Calculated properties

Rh2Pt3 (I4/mmm), (110) surface, 5.8 Å film; BEEF-vdW; density of states within about 0.2 eV of the Fermi level 1.929 states/eV per atom
MnCaF₆ (R-3); PBEsol; lattice constant a 5.391 Å; lattice constant c 14.03 Å; vs experiment: a = 5.21, c = 14.13 Å (LiSbF6 type)
ZnRu₂Y₃ (P4/mmm); PET-OMat-S (machine-learned potential); bulk modulus 82 GPa
Cs₂Sb₂Al₂O₇(10-10) slab (P-3m1), 9.9 Å film; TASK; electron affinity 2.04 eV
Mg4CuZn, (100) film, about 13 Å thick, with Cd for the outermost Mg; PBEsol; work function 4.08 eV
Cu₄Ni₄Rh(001) slab (I4/mmm), 7.0 Å film; WC (remark: doubtful); work function 4.76 eV
SrCaGe2N2 (P21/m); PBEsol; volume 16.8 Å³/atom
Ga₂Hg₃CdCu₂Se₈ (C2); r2SCAN; density 6.573 g/cm³; mean distance to the nearest neighbour 2.493 Å; lattice constant a 8.252 Å; lattice constant b 11.96 Å; lattice constant c 8.252 Å; β of the conventional cell 90.01 °
Sc₂CF₂ (R-3m); vdW-DF2 (remark: doubtful); hole mass (harmonic mean over directions) 1.139 m_e
Co2CuSn4 (R-3m), (10-11) surface, 10.5 Å film; HSE03; work function 4.38 eV
Al₂Cu₂Pt(11-20) slab (P3m1), 4.1 Å film; PBEsol (remark: doubtful); density of states within about 0.2 eV of the Fermi level 0.581 states/eV per atom
PuI₃ (Cmcm); BEEF-vdW; largest spin moment on one atom 5.189 μB
InGe₆Te₈ (R-3), free-standing 2D crystal, 2 layers; r²SCAN+rVV10; cleavage energy 0.36 J/m2
Cu₃YP₂(001) slab (C2/m), 19.0 Å film; r2SCAN; work function 2.45 eV
Ge₄Si₅C₃ (P3m1), neutral Ge antisite on the C site (GeC) (site 2 of 3), 36-atom cell, from the pure elements; PBEsol; defect formation energy -0.74 eV
GaNi₂Y (P6₃/mmc), neutral C at an interstitial site (Cᵢ), 32-atom cell; r2SCAN; largest shift of a host atom 0.081 Å